Calculated properties

Formula; Functional; Remark; Work per unit area to separate the interface into two free surfaces [J m⁻²]
Zr2Se (100)/Xe (111) junction; r2SCAN+rVV10; this method failed a lab check: work of separation; 0.189
Pd (111)/AlN (11-20) junction; r2SCAN+rVV10; this method failed a lab check: work of separation; 2.66